First-principles data

Ga4In2P3Sb3 (P3m1)
functional: DFT-LDA
remark: doubtful: it includes the strain energy of another functional's geometry
energy of formation: -0.1 eV/atom

PtHf3S4Te4 (P2/m)
functional: rev-vdW-DF2
energy of formation: -0.9 eV/atom

Al3FePt2Hf3 (P-62m)
functional: HSE
energy of formation: -0.8 eV/atom

Ti5Ta3 (R32)
functional: LAK
remark: doubtful: it includes the strain energy of another functional's geometry
energy of formation: 0.1 eV/atom